{"formula": "Cu2PdSn", "sg": "P21/m", "xc": "DFT (PBEsol)", "heat of formation [eV per atom]": -0.22}
{"formula": "xenotime-type scandium arsenate", "xc": "MACE-MPA-0 (machine-learned potential)", "heat of formation [eV per atom]": -2.40}
{"formula": "orthorhombic TiMoSi4", "sg": "F222", "xc": "DFT (LDA)", "heat of formation [eV per atom]": -0.56}
{"formula": "Bi3SbSe3Te3", "sg": "Cm", "xc": "PET-MAD-S 1.6+D3(BJ) (machine-learned potential)", "heat of formation [eV per atom]": -0.33}
{"formula": "SnPS3", "sg": "R-3", "xc": "rev-vdW-DF2", "heat of formation [eV per atom]": -0.43}
{"formula": "tetragonal MgPbO2", "sg": "P4mm", "case": "sheet, layer count 1", "xc": "DFT (LDA)", "remark": "doubtful: it includes the strain energy of another functional's geometry", "heat of formation [eV per atom]": -1.91}
{"formula": "monoclinic ordered SiTe0.5S1.5", "sg": "C2", "xc": "DFT (PBE)", "heat of formation [eV per atom]": -0.46}
{"formula": "tetragonal Fe2PCl", "sg": "P4mm", "case": "sheet, layer count 1", "xc": "PET-OMat-S (machine-learned potential)", "remark": "doubtful: it includes the strain energy of another functional's geometry", "heat of formation [eV per atom]": -0.18}